When C on O's site in monoclinic HfO2 (P21/c) (on the O site with 4 Hf neighbours at a mean 2.20 Å, net spin 1 μB at charge -1 and 0 μB at charge -2) is calculated with HISS (remark: one charge is never the lowest (negative U); the host also self-traps holes; from an extrapolated curve; such barriers missed their lab check, and real ones can be far lower), the E$_b$,p (classical, CC diagram, q = -2 before capture) is 1.91 eV. We ran DFT (r2SCAN) on the Ti$_{\mathrm{i}}$ defect in β-Si$_3$N$_4$ (net spin 2 μB at charge 0 and 1 μB at charge -1, in a metastable form at charge 0) (remark: one charge is never the lowest (negative U); such barriers missed their lab check, and real ones can be far lower) and found that its classical electron-capture energy barrier from the crossing of the configuration-coordinate curves, initial charge 0 is 1.12 eV, its activation barrier for capture of an electron at charge 0, Marcus model is 0.34 eV and its non-radiative hole-capture barrier by Marcus theory, starting from charge state -1 is 1.22 eV.